Computed values

Within TPSS, LiLaAg2 (space group R-3m) is found to have a volume of 23.0 Å³/atom.